Simulation summary

yttrium and fluorine co-doped monoclinic Hf0.5Zr0.5O2 (P21/c) with cation-site and anion-site dopant fractions of 6.25% and 3.12% respectively (stress-free, one quasi-random Hf15Zr15Y2O62F2 cell) was studied in r²SCAN+rVV10, where its β equals 99.2 deg and its volume per cation equals 35.07 Å³. Within r²SCAN+rVV10, monoclinic (P21/c) HfO2 with Sc on 12.5% of the cation sites and Ta on 12.5% of the cation sites (stress-free, one quasi-random Hf24Sc4Ta4O64 cell) is found to have a β of 99.3 deg and a volume per cation of 33.80 Å³.